Simulation summary

β-Si3N4(0001) surface terminated with 6.0 NH2 and 6.0 NH per nm², band of the wag of NH2 bonded to Hf and Si (mixed with the Si-N stretch of NH bonded to Hf and Si; the higher in wavenumber of 2 such; 2 modes per cell) at the reacting site after the step N-H* + N-HfCl3* → (N)2HfCl2* + HCl (earlier: HfCl4 binds at N-H and loses Cl as HCl), 1.5 nm² surface cell; DFT-PBEsol (remark: not checked against measurements; another conformer than in r2SCAN+rVV10; the product may have lower forms); infrared intensity per cell for polarization perpendicular to the surface 58 km/mol
amorphous SiO2 with 4.1 OH/nm², band of the O-H stretch of weakly hydrogen-bonded OH bonded to Hf and Si (one mode per cell) at the reacting site after the step (O)2HfCl2* + H2O → (O)2HfCl(OH)* + HCl (earlier: HfCl4 binds at O-H and loses Cl as HCl, then the grafted group loses Cl as HCl to another O-H), 1.5 nm² surface cell; r2SCAN+rVV10 (remark: not checked against measurements; one small patch, and a learned potential made the glass; the product may have lower forms); infrared intensity per cell for polarization perpendicular to the surface 33 km/mol
hydrogen-terminated silicon (100)-(2×1) with one hydrogen atom at each end of every dimer, band of the twist of CH2 bonded to C and N (mixed with the rock of CH3 bonded to C; wag of CH2 bonded to C and N; 6 modes per cell) at the reacting site after the step Si-H* + Hf(NEt2)4 → Si-Hf(NEt2)3* + HNEt2, 1.2 nm² surface cell; r2SCAN+rVV10 (remark: not checked against measurements; the product may have lower forms); infrared intensity per cell for polarization perpendicular to the surface 12 km/mol
amorphous InGaZnO4 with 6.9 OH/nm², band of the O-H stretch of hydrogen-bonded OH bonded to Ga (one mode per cell) at the reacting site after the step O-H* + O-AlMe2* → (O)2AlMe* + CH4 (earlier: AlMe3 monomer binds at O-H and loses Me as CH4), 1.2 nm² surface cell; DFT-PBEsol (remark: not checked against measurements; one small patch, and a learned potential made the glass; another conformer than in r2SCAN+rVV10; the product may have lower forms); infrared intensity per cell for polarization perpendicular to the surface 0.2 km/mol
hydroxylated α-Al2O3(0001) with a bridging OH density of 15.3 nm⁻², band of the Mo-F stretch of F bonded to Mo (the higher in wavenumber of 2 such; one mode per cell) at the reacting site before the step O-H* + O-MoF5* → (O)2MoF4* + HF (earlier: MoF6 binds at O-H and loses F as HF), 1.4 nm² surface cell; DFT-PBEsol (remark: not checked against measurements; rough, from few k-points); IR band intensity per simulation cell (sum over both field directions parallel to the surface) 67 km/mol
bare Mo(110), band of the symmetric Mo-F stretch of F bonded to three Mo (2 modes per cell) at the reacting site after the step WF5* → WF4* + F* (earlier: WF6 dissociates at its bond to F), 1.1 nm² cell; r2SCAN+rVV10 (remark: not checked against measurements; other bonds also changed, which the equation doesn't show; the product may have lower forms); infrared intensity per cell for polarization perpendicular to the surface 4.1 km/mol
fully passivated Ge(100)-2×1 with one SH on each dimer atom along one side of the row and one H on each along the other, band of the S-H stretch of weakly hydrogen-bonded SH bonded to Ge (mixed with the S-H stretch of SH bonded to Ge; one mode per cell) at the reacting site before the step S-H* + Hf(NMe2)4 → S-Hf(NMe2)3* + HNMe2, 1.3 nm² surface cell; DFT-PBEsol (remark: not checked against measurements; rough, from few k-points); IR band intensity per simulation cell (sum over both field directions parallel to the surface) 240 km/mol
bare monoclinic HfO2(-111), band of the antisymmetric N-C stretch of CH3 bonded to N (mixed with the rock of CH3 bonded to N; the higher in wavenumber of 2 such; one mode per cell) at the reacting site after the step SiMe2(NMe2)2 → SiMe2(NMe2)* + NMe2*, 1.3 nm² cell; DFT-PBEsol (remark: not checked against measurements; the product may have lower forms); infrared intensity per cell for polarization perpendicular to the surface 0.0 km/mol